According to OFR2, a substitutional selenium impurity at the carbon site in Al4CO4 (Cmc2_1) (on 1 of 6 sublattice sites) (remark: doubtful: it includes the strain energy of another functional's geometry) has a ΔE_sub of 3.73 eV.

At the GGA-PBEsol level, a substitutional titanium impurity at the zirconium site in WC-type ZrTe (on 1 of 18 sublattice sites) shows a ΔE_sub of 0.69 eV.

According to HSE, a substitutional bromine impurity at the iodine site in AuI (Fddd) (on 1 of 16 sublattice sites) (remark: doubtful: it includes the strain energy of another functional's geometry) has a ΔE_sub of -0.06 eV.

According to TM, a substitutional titanium impurity at the aluminum site (next to 6 Al and 6 Co) in Co2Al5 (P6_3/mmc) (on 1 of 20 sublattice sites) (remark: doubtful: it includes the strain energy of another functional's geometry) has a ΔE_sub of 0.31 eV.

According to r²SCAN, Zn substituting for Ag in Au3Ag2In3 (P63/mcm) (1 in 8) has a ΔE_sub of 0.04 eV.

According to MS0, Br substituting for N in CuBC4N4 (P-43m) (1 in 16) (remark: doubtful: it includes the strain energy of another functional's geometry) has a ΔE_sub of 3.32 eV.

According to optPBE-vdW, a substitutional manganese impurity at the iron site (site 2 of 2) in 6H-BaFeO3 (on 1 of 6 sublattice sites) has a ΔE_sub of -1.30 eV.

At the r²SCAN level, a substitutional boron impurity at the carbon site in Si7C (I-42m) (on 1 of 8 sublattice sites) shows a ΔE_sub of 0.30 eV.

At the HSE level, Hg substituting for Cu in Cs4Cu2SbBi (Amm2) (1 in 8) (remark: doubtful: it includes the strain energy of another functional's geometry) shows a ΔE_sub of 0.44 eV.

According to OFR2, a substitutional silver impurity at the manganese site in CuAu-I-type PtMn (on 1 of 16 sublattice sites) (remark: doubtful: it includes the strain energy of another functional's geometry) has a ΔE_sub of 1.10 eV.

At the MACE-MPA-0 (machine-learned potential) level, a substitutional arsenic impurity at the nitrogen site (site 2 of 5) in Hf3ZrTiN5 (R3m) (on 1 of 20 sublattice sites) shows a ΔE_sub of 4.82 eV.

According to r²SCAN, a substitutional manganese impurity at the cobalt site in TaRuCoPt (Pmmm) (on 1 of 8 sublattice sites) (remark: doubtful) has a ΔE_sub of -1.37 eV.

According to DFT-LDA, a substitutional chlorine impurity at the tellurium site (site 1 of 2) in Sn2S3Te (P1) (on 1 of 4 sublattice sites) (remark: doubtful: it includes the strain energy of another functional's geometry) has a ΔE_sub of -1.50 eV.

According to SevenNet-0 (machine-learned potential), a substitutional germanium impurity at the platinum site (next to 10 Pt and 2 V) in VPt8 (I4/mmm) (on 1 of 24 sublattice sites) has a ΔE_sub of -0.78 eV.

At the HSE level, a substitutional cobalt impurity at the silver site in Ag2MnSnS4 (I-42m) (on 1 of 8 sublattice sites) (remark: doubtful: it includes the strain energy of another functional's geometry) shows a ΔE_sub of -0.08 eV.

At the HSE level, Fe substituting for Co (site 1 of 3) in UCo3 (C2/m) (1 in 27) (remark: doubtful: it includes the strain energy of another functional's geometry) shows a ΔE_sub of 1.06 eV.